amorphous SiO2 with a surface Si-CH3 density of 4.1 nm⁻², C atom (in C5H8O2; bonded to 3 H and C; one of 2 alike) of reacted acetylacetone (enol) (turned into C6H11O2 (with CH3 from the slab, on Si)), coverage 0.69 per nm²
functional: HSE06 ΔSCF on r2SCAN+rVV10 geometries
remark: its lab check passed, but had no case like this; one small patch, and a learned potential made the glass; other products may be lower
core-level C 1s binding energy (from the vacuum level of the adsorbate-free surface, calibrated to one measured line): 289.85 eV